Ta3InC (Cmcm)
functional: OFR2
density of states N(E) averaged over approximately E_F ± 0.2 eV: 0.396 states/eV per atom

orthorhombic PdSi, -1% biaxial strain in the (001) plane
functional: DFT-LDA
density of states N(E) averaged over approximately E_F ± 0.2 eV: 0.272 states/eV per atom
ΔE vs. the undeformed cell: 2.164 meV per atom
mean in-plane normal stress in the tension-positive convention: -2.399 GPa

Ta3Nb2N5 (P-6m2)
functional: DFT (PBEsol)
density of states N(E) averaged over approximately E_F ± 0.2 eV: 0.075 states/eV per atom
Hill shear modulus: 245.8 GPa
isotropic Young's modulus in the Voigt–Reuss–Hill (VRH) scheme: 598.5 GPa
C11: 646.4 GPa
C12: 217.8 GPa
C13: 154.6 GPa

ordered Ba0.75Sr0.25 (P-6m2)
functional: DFT (PBEsol)
density of states N(E) averaged over approximately E_F ± 0.2 eV: 1.490 states/eV per atom
ħω_p (directional average): 2.004 eV
Drude ħω_p (ab-plane component): 2.008 eV
bare c-axis plasma frequency ω_p,c: 1.996 eV
ρ_0λ averaged over transport directions: 31.06 10⁻¹⁶ Ω m²
basal-plane ρλ: 31.11 10⁻¹⁶ Ω m²